Simulation summary

Formula, Space group, experimental value, Theory, Remark, Energy of formation [eV/atom]
ordered In₀.₂₅Ga₀.₇₅Sb, "P3m1, trigonal", -, PBE, -, -0.12
Bi1 Ga1 Ge3 Te6, "R3m, rhombohedral", -, vdW-DF-cx, doubtful: it includes the strain energy of another functional's geometry, -0.17
TaNb5C6, P-6m2, -, PBEsol, -, -0.22
O4 Ti1 W1, "Cmmm, orthorhombic", -, r2SCAN, doubtful: it includes the strain energy of another functional's geometry, -2.62
As1 Bi3 Ca2 Mg4, "P3m1, trigonal", -, r2SCAN, -, -0.79
MgHgZnTe3, C2221, -, PBEsol, -, -0.44
Be3 Sn1, "P-6m2, hexagonal", -, r2SCAN, -, 0.83
Pb1 S3 Se1 Sn3, "Imma, orthorhombic", -, r2SCAN+rVV10+SOC, doubtful: it includes the strain energy of another functional's geometry, -0.49
ordered Cd₀.₂Zn₀.₈O, "Cm, monoclinic", -, MACE-MPA-0 (machine-learned potential), -, -1.47
Cr1 O4 W1, "Immm, orthorhombic", -, PBE, -, -2.05
Ag9 Au1 In2, "Cmmm, orthorhombic", -, optB88-vdW, doubtful: it includes the strain energy of another functional's geometry, -0.02
Ba2 O6 Ta1 Zr1, "P4/mmm, tetragonal", -, PBEsol, -, -3.22
Mg1 S3 Te1 Zn3, "P3m1, trigonal", -, PBE+D3(BJ), doubtful: it includes the strain energy of another functional's geometry, -0.85
Cd2Zn3Se5, R3m, -, rSCAN, doubtful: it includes the strain energy of another functional's geometry, -0.77
NiRu, P4/mmm, -, LDA, -, 0.16
Sn5C3Ge2, P3m1, -, LDA, doubtful: it includes the strain energy of another functional's geometry, 0.66
Co2 Rh1 Ru1, "R-3m, rhombohedral", -, PBEsol, -, 0.14
Cd3ZnSeTe3, R3m, -, PET-OMat-S (machine-learned potential), -, -0.49
ordered InP₀.₈As₀.₂, "R3m, rhombohedral", -, r2SCAN, -, -0.37
ZrNb2Mo3Co7, R3m, -, SevenNet-l3i5 (machine-learned potential), -, -0.18
S2 Sn1, "Fd-3m, cubic", "S2 Sn1 (hexagonal, P-3m1): formation enthalpy -153.6 kJ/mol (298.15 K)", PBEsol, -, -0.43
Hg2 S3 Se1 Zn2, "P3m1, trigonal", -, PET-OMat-S (machine-learned potential), -, -0.43
Cu1 Ta1, "R-3m, rhombohedral", -, PBEsol, -, 0.28
Al2 La1 O6 Sb1, "I-42m, tetragonal", -, r2SCAN, -, -2.90